thermal atomic layer deposition of Ir on Ir(111) using IrH(CO)4, CH3CH2I and H2, pulsed in that order, doses: 10 Pa for 2 s then 100 Pa for 10 s then 100 Pa for 10 s, with 5 s purges | a mean-field microkinetic model on optB88-vdW//rev-vdW-DF2 (worse than guessing on published processes) (remark: this model missed its lab check; the model has no sink for the precursor's carbon, so any that stays limits growth; unlimited, CVD-like growth from an endless supply of gas, with solid C favoured) | net Ir atom uptake per ALD cycle at 100 °C: 6.0 atoms/nm² | net Ir atom uptake per ALD cycle at 200 °C: 3000 atoms/nm² | net Ir atom uptake per ALD cycle at 300 °C: 130000 atoms/nm² | net Ir atom uptake per ALD cycle at 400 °C: 120000 atoms/nm²